Computed values

1T-hafnium diselenide [P-3m1, #164], Se-site P, 5.56% P doping
functional: PBE+D3(BJ)
cell length a: 3.705 Å
length of lattice vector c: 5.992 Å
average distance from the dopant site to its 3 nearest neighbors: 2.537 Å
ΔV_atom/V_atom: -1.788 %

wurtzite indium nitride, In-site Ti, sublattice concentration 1/18
functional: r2SCAN
cell length a: 3.539 Å
length of lattice vector c: 5.720 Å
average distance from the dopant site to its 4 nearest neighbors: 1.960 Å
ΔV_atom/V_atom: -0.838 %

Fe2PdNi intermetallic [P4/mmm, #123]
functional: PBEsol
cell length a: 3.615 Å
length of lattice vector c: 3.677 Å

ordered Hg0.25Zn0.75S0.5Se0.5 [Amm2, #38], S-site Sb (next to 4 Zn), 12.5% Sb doping
functional: PBEsol
cell length a: 3.965 Å
b-axis lattice constant: 7.995 Å
length of lattice vector c: 11.43 Å
average distance from the dopant site to its 4 nearest neighbors: 2.580 Å
ΔV_atom/V_atom: 2.066 %